Computed values

polar o-HfO2 with 6.25% of the cations replaced by Y and 1.56% of the O sites left vacant as compensation, ε = +3% (biaxial), (111) film, Hf30Y2O63 SQS supercell, uniform P reversal, oxygen moving across the cation planes via a Pbcm structure by r2SCAN+rVV10 => average anion displacement during polarization switching, measured against the cations 0.804 angstrom, mean effective charge of an anion over its switching displacement -2.03 e
HfO2 with the monoclinic P21/c structure and dual cation substitution by Sr (6.25%) and Ta (12.5%), stress-free, Hf26Ta4Sr2O64 SQS supercell, one configuration by r2SCAN+rVV10 (remark: not checked against measurements) => K_VRH 176 GPa, VRH shear modulus 97 GPa
amorphous GaZnO_x (Ga/Zn = 5/1), O atom (bonded to 2 Ga and 1 Zn; 2.99 Å from the defect) at an O vacancy holding one H (charge +1; as H on metal; the missing O was bonded to 3 Ga; nearest metals Ga at 1.8 Å, Ga at 2.1 Å, Ga at 2.9 Å, Ga at 3.1 Å and Ga at 3.7 Å) by DFT (r2SCAN) (remark: such values missed their lab check; a learned potential made the glass; includes a lasting rearrangement of the glass) => ¹⁷O quadrupolar coupling constant C_Q 4.72 MHz, quadrupole asymmetry parameter η 0.57
polar orthorhombic (Pca21) Hf0.5Zr0.5O2 with Ca on 6.25% of the cation sites and Ta on 12.5% of the cation sites, stress-free, one quasi-random Hf13Zr13Ta4Ca2O64 cell, uniform polarization reversal with oxygen crossing the cation planes, through Pbcm by r2SCAN+rVV10 => average anion displacement during polarization switching, measured against the cations 0.698 angstrom, mean effective charge of an anion over its switching displacement -2.04 e
the reaction CH3CH(CH3)OH* → CH3C(CH3)OH* + H* on Ru(0001) precovered with 9.8 CO per nm², 1.02 nm² cell by harmonic transition-state theory on optB88-vdW//rev-vdW-DF2 (remark: the same calculation in rev-vdW-DF2 missed its lab check on clean surfaces' barriers; the barrier may be too high, as the path starts above the reactants' lowest state; the barrier may be too low, as DFT didn't follow the whole path; any barrier to entering the layer is left out; may be too fast, as any rise to the separated fragments isn't counted) => log10(reaction probability per collision from the gas) at 300 °C, site blocking by the layer ignored -4.4
gas-phase dissociative electron attachment e⁻ + Sb(OH)(OiPr)2 → Sb(OH)(OiPr) + OiPr⁻ by r2SCAN-D4//ωB97X-D3(BJ) (remark: not checked against measurements) => thermodynamic threshold (T = 0 K) 1.54 eV
amorphous SiO2 bearing 2.1 trimethylsiloxy (OSiMe3) groups and 2.1 OH per nm², C atom (in C11H20O2; bonded to O and 2 C, and to C of the surface) of reacted 2,2,6,6-tetramethyl-3,5-heptanedione (enol) (turned into C12H23O2 (with CH3 from the slab, on Si)), surface coverage 0.69 nm⁻² by r2SCAN+rVV10 (remark: one small patch, and a learned potential made the glass; the surface is metastable, as it has a lower form; other products may be lower) => length of the C–O bond 1.45 angstrom, minimum bond distance r_min(C–C) 1.51 angstrom, maximum bond distance r_max(C–C) 1.57 angstrom, bond distance r(C–C) to the surface 1.53 angstrom, height above the topmost non-hydrogen atom of the adsorbate-free surface 0.7 angstrom
wurtzite ZnO doped with Sc (8.33% of cation sites), charge-compensated by cation vacancies (4.17% of cation sites), stress-free, Zn42Sc4O48 SQS supercell, one configuration by DFT (LDA) => unit-cell edge length a 3.226 angstrom, cell length c 5.077 angstrom